Simulation summary

[DFT (LDA)] LiGeSb (F-43m): net moment = 0.00 μB/atom
[DFT-r2SCAN] RuUGe (Pnma), spin-unpolarized: energy of formation = -0.42 eV/atom
[r2SCAN+rVV10] HfKSeS (P21/m): energy above competing phases = 45 meV/atom, states at Fermi level = 0.35 per eV per atom
[DFT-r2SCAN] HfGeTe (P4/nmm): phonon-limited resistivity at 300 K along the best direction in r2SCAN = 19.87 μΩ cm, ratio of the highest to the lowest resistivity by direction in r2SCAN = 5.67, phonon-limited resistivity at 77 K by Ziman's formula in r2SCAN = 4.38 μΩ cm, rise of the phonon-limited resistivity with temperature at 300 K in r2SCAN = 0.359 % per K, Drude lifetime of the electrons at 300 K in r2SCAN = 22.8 fs, plasma energy in r2SCAN = 2.80 eV
[DFT-r2SCAN] cubic CoO (Fm-3m): calculated least direct gap = 1.41 eV
[DFT-HSE06] Cu3LiNa2Se3 (Imm2): energy of formation = -0.77 eV/atom
[GW (G0W0@r2SCAN)] Li2TiS3 (Imm2): calculated band gap = 2.03 eV
[a learned potential, quasi-harmonic to first order, on a structure that the potential relaxed and DFT didn't] Ru2LaSi2 (I4/mmm): thermal expansion along c at 300 K by a learned potential = 12.2 10⁻⁶/K
[DFT-r2SCAN] Rh2RbP2 (I4/mmm): net moment = 0.00 μB/atom
[DFT-r2SCAN] Be3Ni5Si4 (R3m): volume = 10.8 Å³/atom
[derived from G0W0@r2SCAN] Na3As (P63/mmc): calculated mismatch between the G0W0 gap and 2.3 eV = 1.13 eV
[DFT-r2SCAN] CrSBr (Pmmn): density = 3.86 g/cm³, energy above competing phases = -13 meV/atom, cohesive energy = 3.67 eV/atom; vs measured: density = 4.099 g/cm³ (single crystal, 294 K, X-ray density, single-crystal X-ray diffraction)
[DFT-r2SCAN] YC4 (Cmcm): logarithmic mean energy of the phonons that couple = 50.6 meV, product of λ and the phonons' mean square energy in r2SCAN = 2184 meV²
[DFT-r2SCAN] Ga2Ir3Y (P6/mmm): density = 13.08 g/cm³, energy above competing phases = 17 meV/atom, cohesive energy = 5.90 eV/atom, states at Fermi level = 0.48 per eV per atom
[r2SCAN+rVV10] PdRb2H3 (Immm): width of the clear window above the lowest plasmon = 0.85 eV, width of the hyperbolic range of photon energy = 1.81 eV, chroma C* = 1, lightness L* = 60, redness a* = -1, yellowness b* = 1
[r2SCAN, of the electrons alone, at long wavelengths] Ba3Ga3Si2AsO14 (P321): refractive index = 1.802, birefringence = 0.014